{"formula": "HZO", "sg": "Pc, no. 7", "case": "Ti-on-Hf substitution paired with a N-on-O substitution, polar orthorhombic phase, Hf and Zr in alternate (001) planes, charge 0, spin 1/2, on the O site with 2 Hf and 1 Zr at a mean 2.11 Å, about C1 symmetry, nucleus: Zr with 6 O at 2.02 to 2.27 Å and 1 N at 2.29 Å, 2.29 Å from the atom with the most spin", "xc": "DD-PBE0 on HSE06 geometries", "remark": "not checked against measurements; this charge is never the stable one", "⁹¹Zr quadrupole coupling constant C_Q [MHz]": -25.8}
{"formula": "m-zirconium dioxide", "case": "Ti-on-Zr substitution paired with a Ga-on-Zr substitution, charge 0, spin 1/2, about C1 symmetry, nucleus: Zr with 7 O at 2.05 to 2.23 Å, 2.15 Å from the atom with the most spin", "xc": "hybrid DFT (HSE06)", "remark": "not checked against measurements; a lower, rearranged state exists", "⁹¹Zr quadrupole coupling constant C_Q [MHz]": -31.8, "asymmetry parameter of the electric-field-gradient (EFG) tensor": 0.38}